r2SCAN+rVV10 with HSE06 band edges gives Bi2O2Te(112) [I4/mmm] deposited on La2Pd2O5(100) [P4_2/m] a valence band step from the substrate to the film of 1.58 eV and a conduction band step from the substrate to the film of -1.08 eV.
r2SCAN+rVV10 with HSE06 band edges predicts that NaO(10-10) [P-62m] deposited on Si(110) [Fd-3m] has a valence band step from the substrate to the film of -2.23 eV and a conduction band step from the substrate to the film of 0.627 eV.